{"compound": "monoclinic hafnium oxide", "system": "Hf_i defect, total magnetization (μB): 0 for q = 0, 1 for q = -1", "method": "DD-r²SCAN", "remark": "a lower electronic state was found; the host also self-traps holes; such values missed their lab check", "0 K emission peak width (FWHM) for capture of a VBM hole by the -1 charge state [eV]": 0.39}
{"compound": "monoclinic gallium oxide", "system": "Li_Ga defect, at the Ga site with 4 O neighbors (average distance 1.84 Å), spin moment 1 μB in the -1 charge state and 0 μB in the -2 charge state, with the -2 charge state in a metastable structure", "method": "HISS", "remark": "the host also self-traps holes; such values missed their lab check", "0 K emission peak width (FWHM) for capture of a VBM hole by the -2 charge state [eV]": 0.60}
{"compound": "β-silicon nitride", "system": "Bi_Si defect, total magnetization (μB): 0 for q = -1, 1 for q = -2", "method": "r2SCAN", "remark": "it has rearranged away from the named sites; such values missed their lab check", "0 K emission peak width (FWHM) for capture of a VBM hole by the -2 charge state [eV]": 0.51}
{"compound": "silicon", "system": "Ir_i defect, total magnetization (μB): 1 for q = 0, 0 for q = -1", "method": "HSE06", "remark": "such values missed their lab check", "emission bandwidth at 0 K for electron capture by a center of charge 0 [eV]": 0.10, "0 K emission peak width (FWHM) for capture of a VBM hole by the -1 charge state [eV]": 0.09}
{"compound": "germanium", "system": "Hg_Ge defect, total magnetization (μB): 2 for q = 0, 1 for q = -1", "method": "HISS", "remark": "the spin is unsure; such values missed their lab check", "emission bandwidth at 0 K for electron capture by a center of charge 0 [eV]": 0.07}
{"compound": "wurtzite GaN", "space_group": "P63mc", "system": "interstitial Ir, net spin 1 μB at charge 0 and 0 μB at charge -1", "method": "DD-r²SCAN", "remark": "such values missed their lab check", "0 K emission peak width (FWHM) for capture of a VBM hole by the -1 charge state [eV]": 0.38}
{"compound": "zinc-blende GeSi", "system": "H_i defect, atomically ordered alloy, net magnetization 0 μB/cell (q = +1), 1 μB/cell (q = 0), metastable structure at q = 0", "method": "DD-r²SCAN", "remark": "one charge is never the lowest (negative U); such values missed their lab check", "emission bandwidth at 0 K for electron capture by a center of charge +1 [eV]": 0.08, "0 K emission peak width (FWHM) for capture of a VBM hole by the 0 charge state [eV]": 0.10}
{"compound": "4H-silicon carbide", "system": "Ta_Si defect, quasi-cubic Si site, spin moment 1 μB in charge state 0 and 2 μB in charge state -1", "method": "DD-r²SCAN", "remark": "such values missed their lab check", "0 K emission peak width (FWHM) for capture of a VBM hole by the -1 charge state [eV]": 0.31}
{"compound": "α-alumina", "space_group": "R-3c, No. 167", "system": "H_i defect, total magnetization (μB): 1 for q = 0, 0 for q = -1", "method": "HSE06", "remark": "one charge is never the lowest (negative U); such values missed their lab check", "0 K emission peak width (FWHM) for capture of a VBM hole by the -1 charge state [eV]": 0.88}
{"compound": "alpha-quartz silica", "system": "vanadium substitutional on silicon, total magnetization (μB): 0 for q = +1, 1 for q = 0", "method": "HSE06", "remark": "such values missed their lab check", "emission bandwidth at 0 K for electron capture by a center of charge +1 [eV]": 0.70, "0 K emission peak width (FWHM) for capture of a VBM hole by the 0 charge state [eV]": 0.67}